DFT results

| Crystal | Case | Functional | Remark | A_iso(¹⁷⁷Hf) [MHz] | Axial part (A∥ − A_iso)/2 of the ¹⁷⁷Hf hyperfine tensor [MHz] |
|---|---|---|---|---|---|
| ferroelectric orthorhombic hafnium(IV) oxide | F_{O}–Y_{Hf}, charge -1, spin 1/2, on the O site with 3 Hf at a mean 2.10 Å, about C1 symmetry, nucleus: Hf with 7 O at 2.04 to 2.27 Å, 5.75 Å from the atom with the most spin | PBEsol on HSE06 geometries | hardly checked against measurements for such a metal; this charge is never the stable one; the electron may be partly the host's own; the orbital term is left out, and may be large; the isotropic part lacks core polarization | 15.7 | 0.43 |